| crystal | space group | system | method | result |
|---|---|---|---|---|
| trigonal In2PSb | P-3m1 | point defect Vac(Sb)^0 (site 1 of 2), 36-site supercell, all Δμ = 0 relative to the elemental phases | r2SCAN+SOC | E_f 0.18 eV |
| δ-Pd2Al3 | P-3m1 | Cu substituting for Al (11-fold site), 5.56% Cu | mBEEF | mean density of states in a window of roughly ±0.4 eV centred on EF 0.268 states/eV per atom |
| tetragonal AgGaS2 | - | point defect Sc(Ag), on 1 of 16 sublattice sites | DFT (PBEsol) | substitution energy -0.77 eV |
| wolframite-type MgWO4 | P2/c | Re substituting for Mg, 1 in 4 | mTASK | M_tot per cell 1.002 μ_B; highest spin moment of any atom 1.962 μ_B |